DFT results

polar orthorhombic (Pca21) ZrO2 with K on 6.25% of the cation sites and compensating vacancies on 4.69% of the O sites, σ = 0, single SQS configuration, Zr30K2O61 by r2SCAN+rVV10 (remark: a more distorted form of the stress-free polar phase is lower) => volume per cation site 34.29 Å³, mean polar displacement of the anions from their fluorite sites 0.303 Å
Pca2₁ HfO2 with 12.5% Al on cation sites and compensating vacancies on 3.12% of O sites, dopants filling adjacent cation planes perpendicular to the b axis in turn, mechanically free Hf28Al4O62 cell, single-domain switching by way of Pbcm, oxygen traversing the cation layers by r2SCAN+rVV10 => volume per cation site (at the transition state) 31.72 Å³, computed band gap (at the transition state) 4.42 eV
sphalerite-type AlN with Ca and Ti occupying 12.5% and 12.5% of the cation sublattice, respectively, σ = 0, single SQS configuration, Al36Ca6Ti6N48 by r2SCAN+rVV10 => volume per cation site 22.74 Å³
polar orthorhombic (Pca21) HfO2 with Ta on 3.12% of the cation sites and N on 1.56% of the anion sites, zero pressure, single Hf31TaO63N SQS realization, uniform (no nucleation or domain walls) switching through the tetragonal phase by r2SCAN+rVV10 => volume per cation site (at the transition state) 33.12 Å³, computed band gap (at the transition state) 4.30 eV
polar orthorhombic (Pca21) Hf0.5Zr0.5O2, ε = +3% (biaxial), (111) film, Hf16Zr16O64 SQS supercell, uniform P reversal, oxygen moving across the cation planes via a Pbcm structure by r2SCAN+rVV10 => volume per cation site (at the transition state) 34.05 Å³, computed band gap (at the transition state) 4.55 eV
polar orthorhombic (Pca21) Hf0.5Zr0.5O2 with Cd on 3.12% of the cation sites and compensating vacancies on 1.56% of the O sites, σ = 0, single SQS configuration, Zr16Hf15CdO63 by r2SCAN+rVV10 => volume per cation site 33.63 Å³, mean polar displacement of the anions from their fluorite sites 0.279 Å
polar orthorhombic (Pca21) Hf0.5Zr0.5O2 with Ga on 6.25% of the cation sites and compensating vacancies on 1.56% of the O sites, ε = -1% (biaxial), (111) film, Hf15Zr15Ga2O63 SQS supercell, uniform P reversal, oxygen moving across the cation planes via a Pbcm structure by r2SCAN+rVV10 => volume per cation site (at the transition state) 32.40 Å³, computed band gap (at the transition state) 3.80 eV
Sn-doped wurtzite Zn0.67Mg0.33O with Sn on 4.17% of cation sites and charge-compensating vacancies on 4.17% of cation sites, σ = 0, single SQS configuration, Zn28Mg16Sn2O48 by r2SCAN+rVV10 => volume per cation site 23.35 Å³, c/a ratio 1.511, mean internal parameter u 0.4102
wurtzite GaN with Gd on 8.33% of the cation sites, (0001) film at +3% biaxial strain, one quasi-random Ga44Gd4N48 cell, lowest unconstrained path found for polarization reversal in 48 formula units by r2SCAN+rVV10 (remark: 4f levels left out) => volume per cation site (at the transition state) 24.86 Å³, c/a ratio (at the transition state) 1.552, computed band gap (at the transition state) 1.73 eV
Ce-doped orthorhombic Pbcn Hf0.5Zr0.5O2 with 3.12% of cation sites doped, σ = 0, single SQS configuration, Zr16Hf15CeO64 by r2SCAN+rVV10 => volume per cation site 36.81 Å³
wurtzite Al0.67Sc0.33N containing 8.33 at.% gallium relative to total cations, (0001) film, in-plane biaxial strain +2%, a single quasi-random Al28Sc16Ga4N48 configuration by r2SCAN+rVV10 => volume per cation site 23.47 Å³, c/a ratio 1.466, mean internal parameter u 0.4068, mean in-plane stress (positive if tensile) 5.3 GPa
antipolar orthorhombic (Pbca) ZrO2 with Sr on 3.12% of the cation sites and compensating vacancies on 1.56% of the O sites, clamped to the polar phase's (111) plane at +1% biaxial strain, in its own lowest orientation, one quasi-random Zr31SrO63 cell by r2SCAN+rVV10 => volume per cation site 34.48 Å³, mean in-plane stress (positive if tensile) 4.3 GPa
La/Mo co-doped tetragonal ZrO2 (P42/nmc) with 6.25% La and 3.12% Mo on the cation sites, σ = 0, single SQS configuration, Zr29La2MoO64 by r2SCAN+rVV10 => volume per cation site 34.31 Å³
tetragonal (P42/nmc) Hf0.5Zr0.5O2 with Sr on 3.12% of the cation sites and compensating vacancies on 1.56% of the O sites, stress-free, one quasi-random Zr16Hf15SrO63 cell by r2SCAN+rVV10 (remark: the tetragonal cell is distorted, and is tetragonal only on average; the atoms moved further after the cell was relaxed, which leaves some stress) => volume per cation site 33.56 Å³
wurtzite AlN with Ga on 33.3% of the cation sites, stress-free, one quasi-random Al32Ga16N48 cell by r2SCAN+rVV10 => volume per cation site 21.37 Å³, c/a ratio 1.615, mean internal parameter u 0.3794
lithium- and scandium-codoped wurtzite ZnO, with 4.17% and 4.17% of cation sites occupied, respectively, σ = 0, single SQS configuration, Zn44Li2Sc2O48 by r2SCAN+rVV10 => volume per cation site 23.46 Å³, c/a ratio 1.602, mean internal parameter u 0.3814